Calculations on the gas-phase protolysis SiH3N(CH3)2 + (CH3)3CNH2 → SiH2(N(CH3)2)(NHC(CH3)3) + H2 with PW6B95-D3(BJ)//ωB97X-D3(BJ) (remark: the same calculation in ωB97M-V missed its lab check on activation energies) yield an activation enthalpy at 298 K relative to the separated reactants on the singlet surface of 130.5 kJ/mol. Calculations on the exchange reaction BCl(CH3)2(g) + Al(CH3)3(g) → B(CH3)3(g) + Al(CH3)2Cl(g) with ωB97M-V//ωB97X-D3(BJ) (remark: not checked against measurements) yield an activation enthalpy at 298 K relative to the separated reactants on the singlet surface of -23.2 kJ/mol. Calculations on the gas-phase oxidative addition PtCl2(CO)2 + H2S → PtH(SH)Cl2(CO)2 with ωB97M-V//ωB97X-D3(BJ) (remark: this method missed its lab check on activation energies) yield an activation enthalpy at 298 K relative to the separated reactants on the singlet surface of 158.6 kJ/mol. Calculations on the reaction of MoI4 with SiHCl3 to form Mo(SiCl3)I3 and HI in the gas phase with PBE0-D3(BJ)//ωB97X-D3(BJ) (ωB97X-V for some structures) (remark: not checked against measurements) yield an activation enthalpy at 298 K relative to the separated reactants on the triplet surface of 102.2 kJ/mol. With ωB97M-V//ωB97X-D3(BJ), we obtain for the gas-phase abstraction Rh(EtCp)(cod) + CH3 → Rh(cyclo[C(CH2CH2)CHCHCHCH])(cod) + CH4 (cod: 1,5-cyclooctadiene) (remark: this method missed its lab check on activation energies) a 298 K activation enthalpy for the doublet channel measured from the separated-reactant asymptote of 53.5 kJ/mol. With r²SCAN-D4//ωB97X-D3(BJ), we obtain for the gas-phase reaction between OsO4 and N2H4 yielding the addition product OsO3(NH2NH)(OH) (remark: not checked against measurements; part of the path wasn't followed, so the barrier may be higher) an activation enthalpy at 298 K relative to the separated reactants on the singlet surface of 71.2 kJ/mol. With r²SCAN-D4//ωB97X-D3(BJ), we obtain for the gas-phase reaction Ti(CH3)Cl3 + N2H4 → Ti(NH2NH)(CH3)Cl2 + HCl (remark: the same calculation in ωB97M-V missed its lab check on activation energies; the saddle lies below the separated products) an activation enthalpy at 298 K relative to the separated reactants on the singlet surface of -11.2 kJ/mol. Calculations on the formation of PtH(CH3)(PF3)3 from Pt(PF3)3 and CH4 by gas-phase oxidative addition with r²SCAN-D4//ωB97X-D3(BJ) (remark: the same calculation in ωB97M-V missed its lab check on activation energies) yield an activation enthalpy at 298 K relative to the separated reactants on the singlet surface of 118.8 kJ/mol. With r²SCAN-D4//ωB97X-D3(BJ), we obtain for the gas-phase oxidative addition NbHCp2 + H2O → NbH2Cp2(OH) (remark: the same calculation in ωB97M-V missed its lab check on activation energies) an activation enthalpy at 298 K relative to the separated reactants on the singlet surface of 7.5 kJ/mol. Calculations on the gas-phase protolysis Hf(CH3O)Cl3 + CH3OH → Hf(CH3O)2Cl2 + HCl with PW6B95-D3(BJ)//ωB97X-D3(BJ) (remark: the same calculation in ωB97M-V missed its lab check on activation energies; the saddle lies below the separated products) yield an activation enthalpy at 298 K relative to the separated reactants on the singlet surface of 8.2 kJ/mol. With CCSD(T)//ωB97X-D3(BJ), we obtain for the gas-phase insertion WF6 + SiHCl → W(SiHClF)F5 (remark: the same calculation in ωB97M-V missed its lab check on activation energies; its basis overbinds saddles with such heavy atoms, so the barrier is probably too low) an activation enthalpy at 298 K relative to the separated reactants on the singlet surface of 31.2 kJ/mol. With PW6B95-D3(BJ)//ωB97X-D3(BJ), we obtain for the gas-phase ligand exchange Cu(acac)2 + Al(CH3)3 → Cu(acac)(CH3) + Al(acac)(CH3)2 (acac: acetylacetonate) (remark: not checked against measurements) a 298 K activation enthalpy for the doublet channel measured from the separated-reactant asymptote of -13.6 kJ/mol. With PW6B95-D3(BJ)//ωB97X-D3(BJ), we obtain for the gas-phase ligand exchange TiHCpCl2 + SiH4 → TiH2CpCl + SiH3Cl (remark: not checked against measurements; the saddle lies below the separated products) an activation enthalpy at 298 K relative to the separated reactants on the singlet surface of 82.0 kJ/mol. With PW6B95-D3(BJ)//ωB97X-D3(BJ), we obtain for the gas-phase abstraction B(CH3)3 + OH → B(CH2)(CH3)2 + H2O (remark: the same calculation in ωB97M-V missed its lab check on activation energies) a 298 K activation enthalpy for the doublet channel measured from the separated-reactant asymptote of -9.6 kJ/mol. With r²SCAN-D4//ωB97X-D3(BJ), we obtain for the gas-phase ligand exchange SiHCl3 + BBr3 → SiBrCl3 + BHBr2 (remark: not checked against measurements) an activation enthalpy at 298 K relative to the separated reactants on the singlet surface of 98.4 kJ/mol. Calculations on the gas-phase addition WOF4 + HBr → W(OH)BrF4 with ωB97M-V//ωB97X-D3(BJ) (remark: not checked against measurements) yield an activation enthalpy at 298 K relative to the separated reactants on the singlet surface of 86.3 kJ/mol. Calculations on the gas-phase reaction Zr(CH3O)Cl3 + CH3OH → Zr(CH3O)2Cl2 + HCl with ωB97M-V//ωB97X-D3(BJ) (remark: this method missed its lab check on activation energies; the saddle lies below the separated products) yield an activation enthalpy at 298 K relative to the separated reactants on the singlet surface of 4.0 kJ/mol. Calculations on the gas-phase protolysis Mo(OH)Cl4 + H2O → Mo(OH)2Cl3 + HCl with PW6B95-D3(BJ)//ωB97X-D3(BJ) (remark: the same calculation in ωB97M-V missed its lab check on activation energies) yield a 298 K activation enthalpy for the doublet channel measured from the separated-reactant asymptote of 9.7 kJ/mol. Calculations on the gas-phase ligand exchange Cu(P(CH3)3)(acac) + SiH3N(CH3)2 → Cu(N(CH3)2)(P(CH3)3) + SiH3OC(CH3)(CHC(CH3)(O)) (acac: acetylacetonate) with r²SCAN-D4//ωB97X-D3(BJ) (remark: not checked against measurements; the saddle lies below the separated products) yield an activation enthalpy at 298 K relative to the separated reactants on the singlet surface of 28.0 kJ/mol. Calculations on the gas-phase abstraction Rh(C2H4)2(acac) + F → Rh(CH3C(O)CHC(CH2)O)(C2H4)2 + HF (acac: acetylacetonate) with r²SCAN-D4//ωB97X-D3(BJ) (remark: the same calculation in ωB97M-V missed its lab check on activation energies) yield a 298 K activation enthalpy for the doublet channel measured from the separated-reactant asymptote of -147.4 kJ/mol. Calculations on the gas-phase reaction SiH2ClN(CH3)2 + HCl → SiHCl2N(CH3)2 + H2 with CCSD(T)//ωB97X-D3(BJ) (remark: the same calculation in ωB97M-V missed its lab check on activation energies) yield an activation enthalpy at 298 K relative to the separated reactants on the singlet surface of 136.2 kJ/mol. With ωB97M-V//ωB97X-D3(BJ), we obtain for the reaction of gaseous SiF4 with Si(CH3)3(N(CH3)2) to give SiF3N(CH3)2 and SiF(CH3)3 (remark: not checked against measurements) an activation enthalpy at 298 K relative to the separated reactants on the singlet surface of 52.0 kJ/mol. With r²SCAN-D4//ωB97X-D3(BJ), we obtain for the gas-phase oxygen transfer Rh(acac) + N2O → RhO(acac) + N2 (acac: acetylacetonate) (remark: the same calculation in ωB97M-V missed its lab check on activation energies; a ground state's spin is unsure; a lower saddle may exist; a far lower saddle may exist) an activation enthalpy at 298 K relative to the separated reactants on the triplet surface of -34.5 kJ/mol. With ωB97M-V//ωB97X-D3(BJ), we obtain for the gas-phase reaction SiF2(CH3)2 + HF → SiF3CH3 + CH4 (remark: this method missed its lab check on activation energies) an activation enthalpy at 298 K relative to the separated reactants on the singlet surface of 130.2 kJ/mol. Calculations on the gas-phase reaction MoBr4 + HCl → MoBr3Cl + HBr with PW6B95-D3(BJ)//ωB97X-D3(BJ) (remark: the same calculation in ωB97M-V missed its lab check on activation energies; part of the path wasn't followed, so the barrier may be higher) yield an activation enthalpy at 298 K relative to the separated reactants on the triplet surface of 57.5 kJ/mol. With ωB97M-V//ωB97X-D3(BJ), we obtain for the reaction of MoO2I2 with SiHCl3 to form MoO2(SiCl3)I and HI in the gas phase (remark: not checked against measurements) an activation enthalpy at 298 K relative to the separated reactants on the singlet surface of 166.7 kJ/mol. Calculations on the gas-phase reaction between Ta(CH3)3Cl2 and CF3 yielding Ta(CH2)(CH3)2Cl2 and CHF3 by abstraction with ωB97M-V//ωB97X-D3(BJ) (remark: this method missed its lab check on activation energies) yield a 298 K activation enthalpy for the doublet channel measured from the separated-reactant asymptote of 26.2 kJ/mol. With PW6B95-D3(BJ)//ωB97X-D3(BJ), we obtain for the gas-phase protolysis MoCp2Cl2 + HCl → MoCpCl3 + CpH (remark: the same calculation in ωB97M-V missed its lab check on activation energies; spin-contaminated; part of the path wasn't followed, so the barrier may be higher) an activation enthalpy at 298 K relative to the separated reactants on the singlet surface of 135.3 kJ/mol. With PW6B95-D3(BJ)//ωB97X-D3(BJ), we obtain for the gas-phase exchange reaction between SiH[N(CH3)2]3 and Si2H6 to form SiH2[N(CH3)2]2 + CH3N(CH3)SiH2SiH3 (remark: not checked against measurements) an activation enthalpy at 298 K relative to the separated reactants on the singlet surface of 82.8 kJ/mol. With CCSD(T)//ωB97X-D3(BJ), we obtain for the exchange reaction SiCl2(CH3)2(g) + Al(CH3)3(g) → SiCl(CH3)3(g) + Al(CH3)2Cl(g) (remark: not checked against measurements) an activation enthalpy at 298 K relative to the separated reactants on the singlet surface of 91.4 kJ/mol. Calculations on the gas-phase silylation Ni(dmap)2 + SiH2Cl2 → Ni(SiHCl2)(dmap) + Hdmap (Hdmap: 1-dimethylamino-2-propanol, dmap: 1-dimethylamino-2-propoxide) with r²SCAN-D4//ωB97X-D3(BJ) (remark: not checked against measurements; the saddle lies below the separated products; spin-contaminated; part of the path wasn't followed, so the barrier may be higher) yield an activation enthalpy at 298 K relative to the separated reactants on the singlet surface of 83.2 kJ/mol. Calculations on the gas-phase reaction SiCl(CH3)3 + HBr → SiBr(CH3)3 + HCl with CCSD(T)//ωB97X-D3(BJ) (remark: the same calculation in ωB97M-V missed its lab check on activation energies; its basis overbinds saddles with such heavy atoms, so the barrier is probably too low) yield an activation enthalpy at 298 K relative to the separated reactants on the singlet surface of 152.3 kJ/mol.